{"compound": "MgGeS3", "space_group": "#14", "method": "HSE06 hybrid DFT", "calculated layer band gap [eV]": 3.89}
{"compound": "Lu2Te5O13", "space_group": "P-1", "method": "r2SCAN+rVV10", "calculated layer band gap [eV]": 3.58, "calculated layer least direct gap [eV]": 3.62, "calculated layer band gap with spin-orbit coupling [eV]": 3.51}
{"compound": "Zr(HPO3)2", "space_group": "#147", "method": "HSE06 hybrid DFT", "calculated layer band gap [eV]": 6.73}
{"compound": "Ti2PoSe6", "space_group": "#12", "method": "r2SCAN+rVV10", "calculated layer band gap [eV]": 0.56, "calculated layer least direct gap [eV]": 0.60, "calculated layer band gap with spin-orbit coupling [eV]": 0.43}
{"compound": "YInBr6", "space_group": "#5", "method": "HSE06 hybrid DFT", "calculated layer band gap [eV]": 4.12}
{"compound": "Pb3Bi2Po2S4", "space_group": "R-3m", "method": "HSE06 hybrid DFT", "calculated layer band gap [eV]": 1.07}
{"compound": "MoTe2", "space_group": "#186", "method": "HSE06 hybrid DFT", "calculated layer band gap [eV]": 1.51}
{"compound": "PdS2O6F2", "space_group": "#147", "method": "HSE06 hybrid DFT", "calculated layer band gap [eV]": 3.51}
{"compound": "ThS3", "space_group": "#11", "method": "HSE06 hybrid DFT", "calculated layer band gap [eV]": 2.98}
{"compound": "BeCN2", "space_group": "Cm", "method": "HSE06 hybrid DFT", "calculated layer band gap [eV]": 3.93}
{"compound": "CeCu2Cl6", "space_group": "R3", "method": "r2SCAN+rVV10", "calculated layer band gap [eV]": 0.61}
{"compound": "Ca3Bi2Te6", "space_group": "#166", "method": "HSE06 hybrid DFT", "calculated layer band gap [eV]": 1.93}
{"compound": "GeTaSe4", "space_group": "#12", "method": "r2SCAN+rVV10", "calculated layer band gap [eV]": 0.00}
{"compound": "Nb3SI3Br3Cl", "space_group": "#156", "method": "r2SCAN+rVV10", "calculated layer band gap [eV]": 1.04, "calculated layer least direct gap [eV]": 1.07, "calculated layer band gap with spin-orbit coupling [eV]": 0.93}
{"compound": "C6H18HgMnN4Sb2Se5", "space_group": "#2", "method": "HSE06 hybrid DFT", "calculated layer band gap [eV]": 2.08}
{"compound": "CuAlSe2", "space_group": "#115", "method": "HSE06 hybrid DFT", "calculated layer band gap [eV]": 2.79}
{"compound": "GeVTe3", "space_group": "#148", "method": "HSE06 hybrid DFT", "calculated layer band gap [eV]": 1.16}
{"compound": "InSb2Se", "space_group": "#12", "method": "r2SCAN+rVV10", "calculated layer band gap [eV]": 0.86, "calculated layer least direct gap [eV]": 1.07, "calculated layer band gap with spin-orbit coupling [eV]": 0.80}
{"compound": "C3H3KO3", "space_group": "#14", "method": "HSE06 hybrid DFT", "calculated layer band gap [eV]": 4.35}
{"compound": "V7S12", "space_group": "#12", "method": "r2SCAN+rVV10", "calculated layer band gap [eV]": 0.00}
{"compound": "SI2O6", "space_group": "#15", "method": "r2SCAN+rVV10", "calculated layer band gap [eV]": 2.54, "calculated layer least direct gap [eV]": 2.66, "calculated layer band gap with spin-orbit coupling [eV]": 2.33}
{"compound": "PdIBr4", "space_group": "#2", "method": "HSE06 hybrid DFT", "calculated layer band gap [eV]": 1.34}
{"compound": "NiO2", "space_group": "R-3m", "method": "HSE06 hybrid DFT", "calculated layer band gap [eV]": 3.24}
{"compound": "C5H4CdN2O5", "space_group": "#14", "method": "HSE06 hybrid DFT", "calculated layer band gap [eV]": 4.64}
{"compound": "MnP2S6", "space_group": "#146", "method": "HSE06 hybrid DFT", "calculated layer band gap [eV]": 1.13}
{"compound": "Mn(OH)Br", "space_group": "#12", "method": "HSE06 hybrid DFT", "calculated layer band gap [eV]": 4.39}
{"compound": "V2O5", "space_group": "#1", "method": "HSE06 hybrid DFT", "calculated layer band gap [eV]": 3.90}
{"compound": "SrIrGe", "space_group": "#129", "method": "r2SCAN+rVV10", "calculated layer band gap [eV]": 0.00}
{"compound": "AcH2Br", "space_group": "P-3m1", "method": "r2SCAN+rVV10", "calculated layer band gap [eV]": 3.29, "calculated layer least direct gap [eV]": 3.91, "calculated layer band gap with spin-orbit coupling [eV]": 3.30}
{"compound": "BiTi2Se6", "space_group": "#12", "method": "r2SCAN+rVV10", "calculated layer band gap [eV]": 0.00}
{"compound": "GaSe", "space_group": "#187", "method": "HSE06 hybrid DFT", "calculated layer band gap [eV]": 2.98}
{"compound": "YPS4", "space_group": "#12", "method": "HSE06 hybrid DFT", "calculated layer band gap [eV]": 2.85}